[r2SCAN] Hf6Co23 [Fm-3m]: closest Co–Co contact distance = 2.33 Å, dNN(Hf–Co) = 2.75 Å
[r2SCAN] Ca2InSi2 [P4/mbm]: Ca-3d N(EF) per eV per Ca atom = 0.29, In-5s N(EF) per eV per In atom = 0.069, In-5p N(EF) per eV per In atom = 0.24, Si-3p N(EF) per eV per Si atom = 0.30
[r²SCAN+U] MgNiPt2O6 [Cmmm]: mean Bader effective charge QB of Mg = 1.77 e, mean Bader effective charge QB of Ni = 1.08 e, mean Bader effective charge QB of Pt = 1.62 e, mean Bader effective charge QB of O = -1.02 e
[r²SCAN+U shifted to the HSE06 gap] MnS3O9 [Cc]: n (λ = 589 nm, E at 32° to c) = 1.59, refractive index at 589 nm for light polarized along b = 1.64, refractive index for 589 nm light polarised at an angle of 11° to the a-axis = 1.72
[r2SCAN] Y3ScP4 [P2/c]: incompressibility = 92 GPa
[r²SCAN+rVV10] Sr3CaSe4 [P4/mmm]: basal-plane hole effective mass = 0.79 m_e, hole mass parallel to the c-axis = 0.87 m_e
[r2SCAN] PtAsSe [P213]: formation energy from the elements = -0.43 eV atom⁻¹
[r2SCAN] HfCoZn11 [C2/m]: density of electronic states at εF = 0.33 per eV per atom